DFT results

r2SCAN+D3(BJ)-ATM run on Ca₂ZnAl (Cmcm, No. 63) finished: formation energy per atom = -0.26 eV atom⁻¹